Calculations on rhombohedral Cs2MoCl3Br3 in R3m with GGA-PBE yield a magnetic moment of 0.22 μ_B/atom.
With LDA, we obtain for rhombohedral IrCo in R-3m (+0.8% uniaxial deformation along [11-20]) (remark: not the ground state) a magnetic moment of 0.70 μ_B/atom.
Calculations on cubic TiNiAl2 in Fm-3m with GGA-PBE yield a magnetic moment of 0.24 μ_B/atom.
With GGA-PBE, we obtain for trigonal CoAg2Al in P3m1 (under 10 GPa pressure) a magnetic moment of 0.19 μ_B/atom.
Calculations on tetragonal Mn2AuIn in P4/mmm ((110) biaxial strain, ε = -2%) with GGA-PBE yield a magnetic moment of 0.00 μ_B/atom.
Calculations on trigonal MnTaP2 in P-3m1 (in the MnVP2 lattice) with PW91 yield a magnetic moment of 0.37 μ_B/atom.
With PBE+U, we obtain for monoclinic Li5Mn7O12 in C2 a magnetic moment of 1.25 μ_B/atom.
Calculations on trigonal Ge2VBiS5 in P3m1 (under 3 GPa pressure) with r2SCAN+rVV10 yield a magnetic moment of 0.22 μ_B/atom.
Calculations on tetragonal TiTaO4 in P-421m ((001) biaxial strain, ε = -2.25%) with HSE yield a magnetic moment of 0.17 μ_B/atom.
Calculations on monoclinic Fe7Co6Ni in P2/m ((001) biaxial strain, ε = -0.5%) with r²SCAN yield a magnetic moment of 2.33 μ_B/atom.
With PBE+U, we obtain for K4V2O7 in C2/m a magnetic moment of 0.00 μ_B/atom.
Calculations on ScBiFe2O6 in R3 (spins ferromagnetic) with RPBE yield a magnetic moment of 1.00 μ_B/atom.
With LDA, we obtain for Ag2CoSn in Fm-3m a magnetic moment of 0.24 μ_B/atom.
With WC, we obtain for orthorhombic CrGa4 in Immm (remark: not the ground state) a magnetic moment of 0.64 μ_B/atom.
With GGA-PBE, we obtain for monoclinic LiFeS2O8 in C2/m (under 2 GPa pressure) a magnetic moment of 0.42 μ_B/atom.
Calculations on orthorhombic sodium ferrate(V) (Na3FeO4) in Pmn21 ((001) biaxial strain, ε = -0.8%) with LDA+U yield a magnetic moment of 0.38 μ_B/atom.
Calculations on cubic MoCoSi in F-43m (in the HfCoSi lattice) with MS2 yield a magnetic moment of 0.32 μ_B/atom.
With GGA-PBEsol, we obtain for VAlS3 in R32 a magnetic moment of 0.40 μ_B/atom.
Calculations on trigonal Mn4In3Al2O14 in P321 with PBE+U yield a magnetic moment of 0.65 μ_B/atom.
Calculations on orthorhombic MnFe2 in Fmmm ((001) plane strained biaxially by -4.5%, remaining dimensions unchanged) with r²SCAN yield a magnetic moment of 1.75 μ_B/atom.
With LAK, we obtain for TiCo2Ni in P4/mmm (remark: doubtful) a magnetic moment of 0.46 μ_B/atom.
With LAK, we obtain for trigonal HfCrO2 in P321 a magnetic moment of 0.56 μ_B/atom.
Calculations on MgMnV4O8 in Imm2 with r²SCAN yield a magnetic moment of 0.35 μ_B/atom.
With GGA-PBEsol, we obtain for LiV2O4 in Fd-3m (+1.5% biaxial strain in the (001) plane) a magnetic moment of 0.39 μ_B/atom.
With GGA-PBE, we obtain for hexagonal V2Cr2BP2 in P-62m a magnetic moment of 0.09 μ_B/atom.
Measurements on Ni3Al (Pm-3m) at ambient pressure find a saturation moment per atom of 0.0563 μB (magnetization measurement). With LDA, we obtain for gamma′-trinickel aluminide in Pm-3m (under 8 GPa pressure) (remark: doubtful: the smearing may have much effect on the result) a magnetic moment of 0.00 μ_B/atom.
Calculations on trigonal iron ditelluride (FeTe2) in P-3m1 with GGA-PBE yield a magnetic moment of 0.38 μ_B/atom.
Calculations on trigonal Ge2VSbTe5 in P3m1 ((0001) plane strained biaxially by +1.6%, remaining dimensions unchanged) with HSE yield a magnetic moment of 0.22 μ_B/atom.
Calculations on trigonal ordered ReSe0.5Te1.5 in P3m1 with revPBE yield a magnetic moment of 0.23 μ_B/atom.
With r²SCAN, we obtain for rhombohedral CdV2B2O7 in R-3c a magnetic moment of 0.00 μ_B/atom.
With GGA-PBE, we obtain for Fe3Pt3PdNi5 in Pm (+1.5% uniaxial strain along [100]) a magnetic moment of 1.18 μ_B/atom.
Calculations on ilmenite-type SnMnO3 in R-3 (at 2.5 GPa) with GGA-PBEsol yield a magnetic moment of 0.00 μ_B/atom.